Computed values

## MnCl2(10-14), reaction Mn(NH2)* + Cl* → Mn vacancy + MnCl(NH2)(g) at a top Mn atom (originally bonded to 5 Cl), 1.58 nm² cell
rev-vdW-DF2//r2SCAN+rVV10 results
remark: not checked against measurements
energy change on desorption of the etch product: 2.63 eV

## non-crystalline ZrF$_{4}$, reaction ZrH* + 3 F* → Zr vacancy + ZrHF3(g) at a top Zr atom (originally bonded to 6 F), 1.39 nm² cell
ωB97M-V//r2SCAN+rVV10 results
remark: not checked against measurements; one site of one small amorphous model
energy change on desorption of the etch product: 3.06 eV

## CoCl2(10-14) with one added CoCl2 unit, reaction Co(NH3)* + 2 Cl* → CoCl2(NH3)(g) at the added Co atom (originally bonded to 4 Cl), 1.49 nm² cell
ωB97M-V//r2SCAN+rVV10 results
remark: not checked against measurements
energy change on desorption of the etch product: 1.92 eV

## CdF$_{2}$(111) facet, reaction Cd(CO)2* + 2 F* → Cd vacancy + CdF2(CO)2(g) at a top Cd atom (originally bonded to 7 F), 1.50 nm² cell
r2SCAN+rVV10 results
remark: not checked against measurements; a state may be metastable
energy change on desorption of the etch product: 2.81 eV

## α-Al$_{2}$O$_{3}$(0001) slab with a fluorinated surface holding 10.2 F per nm², reaction Al(OH)3* → Al vacancy + Al(OH)3(g) at a top Al atom (originally bonded to 3 F and 3 O), in a rebuilt form of the surface, 1.37 nm² cell
rev-vdW-DF2//r2SCAN+rVV10 results
remark: not checked against measurements; a state may be metastable; the surface has many rebuilt forms, and lower ones may exist
energy change on desorption of the etch product: 5.60 eV

## α-AlF$_{3}$(11$\bar{2}$0), reaction AlBr* + 2 F* → Al vacancy + AlF2Br(g) at a top Al atom (originally bonded to 5 F), 1.39 nm² cell
ωB97M-V//r2SCAN+rVV10 results
remark: not checked against measurements
energy change on desorption of the etch product: 4.04 eV

## (100) HfF$_{4}$ with one additional HfF$_{4}$ unit, reaction HfI4* → HfI4(g) at the added Hf atom (originally bonded to 6 F), 1.52 nm² cell
ωB97M-V//r2SCAN+rVV10 results
remark: not checked against measurements
energy change on desorption of the etch product: 1.46 eV

## fluorinated m-ZrO$_{2}$($\bar{1}$11) with 18.0 F/nm², reaction Zr(HCOO)2* + 2 F* → Zr vacancy + ZrF2(HCOO)2(g) at a top Zr atom (originally bonded to 6 F; already out on the surface, 6.4 Å from its lattice site), in a rebuilt form of the surface, 1.33 nm² cell
ωB97M-V//r2SCAN+rVV10 results
remark: not checked against measurements; includes a rearrangement of the surface; the surface has many rebuilt forms, and lower ones may exist; the surface is metastable, as it has a lower form
energy change on desorption of the etch product: 3.80 eV

## NiF$_{2}$(110) facet, reaction Ni(OCH3)2* → Ni vacancy + Ni(OCH3)2(g) at a top Ni atom (originally bonded to 5 F), 1.20 nm² cell
HSE06-D3(BJ)//r2SCAN+rVV10 results
remark: not checked against measurements
energy change on desorption of the etch product: 5.28 eV

## CuCl(110), reaction Cu(dmpe)* + Cl* → Cu vacancy + CuCl(dmpe)(g) (dmpe = 1,2-bis(dimethylphosphino)ethane) at a top Cu atom (originally bonded to 3 Cl), 1.60 nm² cell
RPBE//r2SCAN+rVV10 results
remark: not checked against measurements; the whole slab distorted, so it may not be the real surface
energy change on desorption of the etch product: 0.10 eV

## ZnF$_{2}$(101) facet, reaction Zn(acac)2* → Zn vacancy + Zn(acac)2(g) at a top Zn atom (originally bonded to 5 F), 1.32 nm² cell
r2SCAN+rVV10 results
remark: not checked against measurements; a state may be metastable
energy change on desorption of the etch product: 3.35 eV

## ScF$_{3}$(100) slab at its fivefold-coordinated site, reaction Sc(DME)* + 3 F* → Sc vacancy + ScF3(DME)(g) (DME = 1,2-dimethoxyethane) at a top Sc atom (originally bonded to 5 F), 1.62 nm² cell
RPBE//r2SCAN+rVV10 results
remark: not checked against measurements; includes a rearrangement of the surface; the vacancy's form may be peculiar to r2SCAN+rVV10
energy change on desorption of the etch product: 3.78 eV

## LaCl$_{3}$(10$\bar{1}$0) facet, reaction La(NH2)3* → La vacancy + La(NH2)3(g) at a top La atom (originally bonded to 8 Cl), 1.96 nm² cell
r2SCAN+rVV10 results
remark: not checked against measurements; a state may be metastable
energy change on desorption of the etch product: 5.19 eV

## hexacoordinate site on the (01$\bar{1}$2) face of GaF$_{3}$, reaction Ga(NMe2)* + 2 F* → Ga vacancy + GaF2(NMe2)(g) at a top Ga atom (originally bonded to 6 F), 2.01 nm² cell
rev-vdW-DF2//r2SCAN+rVV10 results
remark: not checked against measurements; a state may be metastable
energy change on desorption of the etch product: 3.66 eV

## InF3(01-12), reaction In(tfac)* + 2 F* → In vacancy + InF2(tfac)(g) (tfac = trifluoroacetylacetonate) at a top In atom (originally bonded to 6 F), 1.17 nm² cell
ωB97M-V//r2SCAN+rVV10 results
remark: not checked against measurements
energy change on desorption of the etch product: 4.47 eV

## pristine β-Ga$_{2}$O$_{3}$(010), reaction Ga(SCH3)3* + 3 H* (on O) → Ga vacancy holding 3 H + Ga(SCH3)3(g) at a top Ga atom (originally bonded to 3 O), 1.37 nm² cell
ωB97M-V//r2SCAN+rVV10 results
remark: not checked against measurements; a state may be metastable; the surface is metastable, as it has a lower form
energy change on desorption of the etch product: 4.16 eV

## SnF4(001), reaction Sn(tfac)4* → Sn vacancy + Sn(tfac)4(g) (tfac = trifluoroacetylacetonate) at a top Sn atom (originally bonded to 6 F), 1.65 nm² cell
HSE06-D3(BJ)//r2SCAN+rVV10 results
remark: not checked against measurements; a state is an ion pair, not a neutral adsorbed molecule; a state may be metastable
energy change on desorption of the etch product: 3.54 eV

## fluorinated rutile SnO2(110), with 9.3 F per nm², reaction Sn(OiPr)3* + F* → Sn vacancy + SnF(OiPr)3(g) at a top Sn atom (originally bonded to 5 O and 1 F), 1.29 nm² cell
rev-vdW-DF2//r2SCAN+rVV10 results
remark: not checked against measurements; a state may be metastable; sensitive to the slab's thickness
energy change on desorption of the etch product: 2.94 eV

## α-PdCl$_{2}$(110), reaction Pd(OH)* + Cl* → Pd vacancy + PdCl(OH)(g) at a top Pd atom (originally bonded to 4 Cl), 1.55 nm² cell
HSE06-D3(BJ)//r2SCAN+rVV10 results
remark: not checked against measurements; another spin state is close in energy
energy change on desorption of the etch product: 5.48 eV